{"formula": "gaseous B(CO)", "case": "name: carbonylboron", "xc": "binary-encounter-Bethe (BEB) theory on G0W0 levels//ωB97X-D3(BJ)", "remark": "not checked against measurements", "total ionization cross section at an incident electron energy of 10 eV [Å²]": 0.0145, "total ionization cross section at an incident electron energy of 12 eV [Å²]": 0.276, "total ionization cross section at an incident electron energy of 15 eV [Å²]": 0.748, "total ionization cross section at an incident electron energy of 20 eV [Å²]": 1.72, "total ionization cross section at an incident electron energy of 30 eV [Å²]": 3.28, "total ionization cross section at an incident electron energy of 50 eV [Å²]": 4.62}
{"formula": "gaseous Hf(NMe2)3(NSi2H6)", "case": "name: tris(dimethylamido)(disilylamido)hafnium", "xc": "binary-encounter-Bethe (BEB) theory on G0W0 levels//ωB97X-D3(BJ)", "remark": "not checked against measurements", "total ionization cross section at an incident electron energy of 10 eV [Å²]": 0.922, "total ionization cross section at an incident electron energy of 12 eV [Å²]": 2.60, "total ionization cross section at an incident electron energy of 15 eV [Å²]": 7.17, "total ionization cross section at an incident electron energy of 20 eV [Å²]": 16.8, "total ionization cross section at an incident electron energy of 30 eV [Å²]": 30.1, "total ionization cross section at an incident electron energy of 50 eV [Å²]": 40.2}
{"formula": "gaseous B(iPr)3", "case": "name: triisopropylborane", "xc": "binary-encounter-Bethe (BEB) theory on Hartree-Fock orbitals with an ωB97M-V threshold", "remark": "not checked against measurements", "total ionization cross section at an incident electron energy of 10 eV [Å²]": 0.147, "total ionization cross section at an incident electron energy of 12 eV [Å²]": 0.735, "total ionization cross section at an incident electron energy of 15 eV [Å²]": 2.72, "total ionization cross section at an incident electron energy of 20 eV [Å²]": 8.59, "total ionization cross section at an incident electron energy of 30 eV [Å²]": 17.4, "total ionization cross section at an incident electron energy of 50 eV [Å²]": 24.8}
{"formula": "gaseous CBr2", "case": "name: dibromomethylene", "xc": "binary-encounter-Bethe (BEB) theory on G0W0 levels//ωB97X-D3(BJ)", "remark": "not checked against measurements", "total ionization cross section at an incident electron energy of 10 eV [Å²]": 0.0507, "total ionization cross section at an incident electron energy of 12 eV [Å²]": 0.576, "total ionization cross section at an incident electron energy of 15 eV [Å²]": 2.10, "total ionization cross section at an incident electron energy of 20 eV [Å²]": 4.68, "total ionization cross section at an incident electron energy of 30 eV [Å²]": 7.89, "total ionization cross section at an incident electron energy of 50 eV [Å²]": 10.1}
{"formula": "gaseous CoCl2(NH3)", "case": "name: amminedichlorocobalt", "xc": "binary-encounter-Bethe (BEB) theory on Hartree-Fock orbitals with an ωB97M-V threshold", "remark": "not checked against measurements", "total ionization cross section at an incident electron energy of 10 eV [Å²]": 0.0208, "total ionization cross section at an incident electron energy of 12 eV [Å²]": 0.318}
{"formula": "gaseous SiH3(SMe)", "case": "name: (methanethiolato)silane", "xc": "binary-encounter-Bethe (BEB) theory on G0W0 levels//ωB97X-D3(BJ)", "remark": "not checked against measurements", "total ionization cross section at an incident electron energy of 10 eV [Å²]": 0.119, "total ionization cross section at an incident electron energy of 12 eV [Å²]": 0.623, "total ionization cross section at an incident electron energy of 15 eV [Å²]": 2.11, "total ionization cross section at an incident electron energy of 20 eV [Å²]": 5.03, "total ionization cross section at an incident electron energy of 30 eV [Å²]": 8.91, "total ionization cross section at an incident electron energy of 50 eV [Å²]": 11.5}
{"formula": "gaseous PHCl", "case": "name: chlorohydridophosphorus", "xc": "binary-encounter-Bethe (BEB) theory on G0W0 levels//ωB97X-D3(BJ)", "remark": "not checked against measurements", "total ionization cross section at an incident electron energy of 10 eV [Å²]": 0.0693, "total ionization cross section at an incident electron energy of 12 eV [Å²]": 0.407, "total ionization cross section at an incident electron energy of 15 eV [Å²]": 1.44, "total ionization cross section at an incident electron energy of 20 eV [Å²]": 3.35, "total ionization cross section at an incident electron energy of 30 eV [Å²]": 5.81, "total ionization cross section at an incident electron energy of 50 eV [Å²]": 7.48}
{"formula": "gaseous SiCpCl2", "case": "name: dichloro(cyclopentadienyl)silicon", "xc": "binary-encounter-Bethe (BEB) theory on Hartree-Fock orbitals with an ωB97M-V threshold", "remark": "not checked against measurements", "total ionization cross section at an incident electron energy of 10 eV [Å²]": 0.366}
{"formula": "gaseous NbOBr2", "case": "name: dibromooxoniobium", "xc": "binary-encounter-Bethe (BEB) theory on G0W0 levels//ωB97X-D3(BJ)", "remark": "not checked against measurements", "total ionization cross section at an incident electron energy of 10 eV [Å²]": 0.0672, "total ionization cross section at an incident electron energy of 12 eV [Å²]": 0.491, "total ionization cross section at an incident electron energy of 15 eV [Å²]": 2.76, "total ionization cross section at an incident electron energy of 20 eV [Å²]": 6.35, "total ionization cross section at an incident electron energy of 30 eV [Å²]": 10.7, "total ionization cross section at an incident electron energy of 50 eV [Å²]": 13.7}
{"formula": "gaseous Zn(CH2Ph)Cl", "case": "name: (benzyl)chlorozinc", "xc": "binary-encounter-Bethe (BEB) theory on G0W0 levels//ωB97X-D3(BJ)", "remark": "not checked against measurements", "total ionization cross section at an incident electron energy of 10 eV [Å²]": 0.398, "total ionization cross section at an incident electron energy of 12 eV [Å²]": 1.33, "total ionization cross section at an incident electron energy of 15 eV [Å²]": 4.00, "total ionization cross section at an incident electron energy of 20 eV [Å²]": 8.88, "total ionization cross section at an incident electron energy of 30 eV [Å²]": 15.9, "total ionization cross section at an incident electron energy of 50 eV [Å²]": 21.7}
{"formula": "gaseous FeI2(CO)", "case": "name: carbonyldiiodoiron", "xc": "binary-encounter-Bethe (BEB) theory on G0W0 levels//ωB97X-D3(BJ)", "remark": "not checked against measurements", "total ionization cross section at an incident electron energy of 10 eV [Å²]": 0.205, "total ionization cross section at an incident electron energy of 12 eV [Å²]": 2.04, "total ionization cross section at an incident electron energy of 15 eV [Å²]": 4.92, "total ionization cross section at an incident electron energy of 20 eV [Å²]": 8.64, "total ionization cross section at an incident electron energy of 30 eV [Å²]": 13.5, "total ionization cross section at an incident electron energy of 50 eV [Å²]": 16.7}
{"formula": "gaseous Pt(CO)2(PF3)", "case": "name: dicarbonyl(trifluorophosphine)platinum", "xc": "binary-encounter-Bethe (BEB) theory on G0W0 levels//ωB97X-D3(BJ)", "remark": "not checked against measurements", "total ionization cross section at an incident electron energy of 10 eV [Å²]": 0.146, "total ionization cross section at an incident electron energy of 12 eV [Å²]": 0.998, "total ionization cross section at an incident electron energy of 15 eV [Å²]": 2.37, "total ionization cross section at an incident electron energy of 20 eV [Å²]": 5.32, "total ionization cross section at an incident electron energy of 30 eV [Å²]": 10.9, "total ionization cross section at an incident electron energy of 50 eV [Å²]": 16.1}
{"formula": "gaseous Sc(SiH3)3", "case": "name: tris(silyl)scandium", "xc": "binary-encounter-Bethe (BEB) theory on G0W0 levels//ωB97X-D3(BJ)", "remark": "not checked against measurements", "total ionization cross section at an incident electron energy of 10 eV [Å²]": 0.495, "total ionization cross section at an incident electron energy of 12 eV [Å²]": 1.69, "total ionization cross section at an incident electron energy of 15 eV [Å²]": 5.25, "total ionization cross section at an incident electron energy of 20 eV [Å²]": 10.4, "total ionization cross section at an incident electron energy of 30 eV [Å²]": 16.3, "total ionization cross section at an incident electron energy of 50 eV [Å²]": 19.4}
{"formula": "gaseous MoHCl4", "case": "name: tetrachlorohydridomolybdenum", "xc": "binary-encounter-Bethe (BEB) theory on G0W0 levels//ωB97X-D3(BJ)", "remark": "not checked against measurements", "total ionization cross section at an incident electron energy of 10 eV [Å²]": 0.0585, "total ionization cross section at an incident electron energy of 12 eV [Å²]": 0.380, "total ionization cross section at an incident electron energy of 15 eV [Å²]": 2.66, "total ionization cross section at an incident electron energy of 20 eV [Å²]": 7.51, "total ionization cross section at an incident electron energy of 30 eV [Å²]": 13.6, "total ionization cross section at an incident electron energy of 50 eV [Å²]": 18.2}
{"formula": "gaseous SnH2(CF3)", "case": "name: dihydrido(trifluoromethyl)tin", "xc": "binary-encounter-Bethe (BEB) theory on G0W0 levels//ωB97X-D3(BJ)", "remark": "not checked against measurements", "total ionization cross section at an incident electron energy of 10 eV [Å²]": 0.102, "total ionization cross section at an incident electron energy of 12 eV [Å²]": 0.368, "total ionization cross section at an incident electron energy of 15 eV [Å²]": 1.17, "total ionization cross section at an incident electron energy of 20 eV [Å²]": 2.92, "total ionization cross section at an incident electron energy of 30 eV [Å²]": 5.94, "total ionization cross section at an incident electron energy of 50 eV [Å²]": 8.59}
{"formula": "gaseous In(SiH3)3", "case": "name: tris(silyl)indium", "xc": "binary-encounter-Bethe (BEB) theory on G0W0 levels//ωB97X-D3(BJ)", "remark": "not checked against measurements", "total ionization cross section at an incident electron energy of 10 eV [Å²]": 0.470, "total ionization cross section at an incident electron energy of 12 eV [Å²]": 1.43, "total ionization cross section at an incident electron energy of 15 eV [Å²]": 4.52, "total ionization cross section at an incident electron energy of 20 eV [Å²]": 9.42, "total ionization cross section at an incident electron energy of 30 eV [Å²]": 15.4, "total ionization cross section at an incident electron energy of 50 eV [Å²]": 19.0}